Simulation summary

formula & symmetry & theory & remark & result \\
\hline
Sr$_{2}$CuH$_{6}$ & P$\bar{3}$m1 & HSE06 & - & density of electronic states g(E) within roughly 0.2 eV on either side of the Fermi level 0.148 states/eV per atom \\
Ge$_{2}$ZnO$_{3}$ & P2$_{1}$/m & HSE06 & doubtful: it includes the strain energy of another functional's geometry & formation enthalpy -1.1 eV/atom \\